With BLYP, we obtain for NbWPtAl3 (R3m) (remark: doubtful: it includes the strain energy of another functional's geometry) an energy of mixing from W2PtAl3 and Nb2PtAl3 in the R-3m structure of -31.50 meV/atom.
Calculations on a (10-10)-oriented surface of NiWP2 (P63/mmc) (slab thickness = 14.4 Å) with BEEF-vdW yield a work function of 5.29 eV.
Calculations on arsenic-site iron in CdAs2 (I4122) (1 of 16 replaced) with mBJ yield a net spin moment of the cell of 3 μB and a largest spin moment on one atom of 2.827 μB.
Calculations on a neutral O vacancy (4-fold site) in ScNiAlO4 (Imma) (28-atom cell) with HSE06 (remark: not the ground state) yield a calculated widest gap near the Fermi level of 2.116 eV, a calculated gap between filled and empty levels of 2.116 eV, a net spin moment of the cell of 8 μB and a largest spin moment on one atom of 1.731 μB.
With HSE06, we obtain for Mg2CdZn2Te5 (I-4m2) a lattice constant a of 4.486 Å, a lattice constant c of 31.93 Å, a density of 4.806 g/cm³, a mean distance to the nearest neighbour of 2.730 Å and a shortest distance between two atoms of 2.684 Å.
Calculations on Sc3CoGa3Ge2 (P31m) with revTPSS yield a density of states within about 0.4 eV of the Fermi level of 0.356 states/eV per atom.
With r2SCAN, we obtain for the (110) surface of AgCu6 (Immm) (6.3 Å film) a work function of 4.74 eV.
With r2SCAN+D3(BJ), we obtain for a neutral sulfur-site vacancy (site 3 of 4) in Sn4S4Se3Te (Pm) (24-atom host supercell) a mean outward shift of the defect site's first shell of neighbours of 0.066 Å and a largest shift of a host atom of 0.581 Å.
With HISS, we obtain for Sc4As3Te (Cmmm) a density of states within about 0.4 eV of the Fermi level of 0.224 states/eV per atom.
With r2SCAN, we obtain for calcium-site hafnium (site 2 of 2) in two-layer pseudowollastonite (CaSiO3) (C2/c) (1 of 6 replaced) (remark: doubtful: two programs disagree under PBEsol) a largest spin moment on one atom of 0.625 μB.
With optB88-vdW, we obtain for the neutral argon interstitial in C15 RbBi2 (supercell size: 24 atoms, chemical potential limit: Bi-rich) (remark: doubtful: it includes the strain energy of another functional's geometry) a defect formation energy of 2.58 eV.
Calculations on a (110)-oriented surface of TiVMoPt (F-43m) (slab thickness = 8.7 Å) with r2SCAN yield a surface energy of 2.40 J/m².
Calculations on a (100)-oriented surface of NiTe (I4/m) (slab thickness = 13.6 Å) with PET-OMat-S (machine-learned potential) yield a surface energy of 0.59 J/m².
With HSE06, we obtain for germanium-site nickel in Hf4Co7Ge6 (Im-3m) (1 of 12 replaced) a density of states within about 0.4 eV of the Fermi level of 0.141 states/eV per atom.
Calculations on a (100)-oriented surface of SrBe2P2 (I4/mmm) (slab thickness = 9.1 Å) with mTASK yield an ionization potential of 3.77 eV.
With rVV10, we obtain for a sheet of PuBr3 (Cmcm) (2 layers) a mean distance to the nearest neighbour of 2.978 Å, a height between the outermost atoms of 10.95 Å and a mean spacing of the layers of 6.444 Å.
Calculations on LiLa2FeO6 (R-3) with LMBJ (remark: not the ground state) yield a largest spin moment on one atom of 2.416 μB.
With TM, we obtain for a (100)-oriented surface of Ca2Au2Cu (Immm) (slab thickness = 8.4 Å) (remark: doubtful) a density of states within about 0.2 eV of the Fermi level of 0.418 states/eV per atom.
Calculations on a (11-20)-oriented surface of ordered AlP0.5As0.5 (P-6m2) (slab thickness = 7.3 Å) with MVS yield a density of states within about 0.2 eV of the Fermi level of 0.153 states/eV per atom.
Calculations on a (110)-oriented surface of Ir3Ni (Pmmm) (slab thickness = 6.5 Å) with LDA yield a calculated band gap of 0.00 eV.
Calculations on Cs4TlCl5 (I4) with HSE06 yield a lattice constant a of 10.95 Å, a lattice constant c of 7.005 Å, a density of 3.614 g/cm³, a mean distance to the nearest neighbour of 3.321 Å and a shortest distance between two atoms of 3.009 Å.
Calculations on V substituting for Cr in Mo2CrMn3 (R-3m) (1 in 4) with optPBE-vdW (remark: doubtful: it includes the strain energy of another functional's geometry) yield a substitution energy of -0.19 eV.
With LDA, we obtain for a (100)-oriented surface of V3Co7 (C2/m) (slab thickness = 6.2 Å) (remark: doubtful: it includes the strain energy of another functional's geometry) a surface energy of 3.53 J/m².
Calculations on a (10-10)-oriented surface of Ba2TiMnSe6 (P-3m1) (slab thickness = 6.0 Å) with PBEsol (remark: not the ground state) yield a net moment of 0.28 μB per atom.